| compound | system | theory | remark | result |
|---|---|---|---|---|
| dissociation step *AlH(CH3) → *AlH + *CH3 on the (110) facet of NiAl terminated by both Al and Ni | - | r2SCAN+rVV10//rev-vdW-DF2 | this method puts whole depositions too far uphill | reaction energy relative to isolated adsorbed species, without coadsorbate interactions 0.81 eV |
| (3 NH2 + 1 NH3) per 4 top Al atoms on AlN(0001) | reaction N-H* + MoCp2H2 → N-MoH2(C5H5)* + CpH (MoCp2H2 = bis(cyclopentadienyl)dihydridomolybdenum), 1.00 nm² supercell | r2SCAN+rVV10 | not checked against measurements; other bonds change too; the polar slab has an unscreened field | ΔEr for non-interacting reactants going to non-interacting products 1.02 eV |
| reaction RuO(Cp)* → Ru(Cp)* + O* on Ru(10-15) | - | optB88-vdW//rev-vdW-DF2 | this method puts whole depositions too far uphill | reaction energy relative to isolated adsorbed species, without coadsorbate interactions -0.74 eV |
| bare TiN(100) surface | reaction BuCHCH2 → C6H11* + H* (by C-H scission, on the surface's metal atoms; BuCHCH2 = 1-hexene), 1.16 nm² supercell | RPBE//r2SCAN+rVV10 | not checked against measurements | reaction energy from the separated reactants to the adsorbed products 1.07 eV |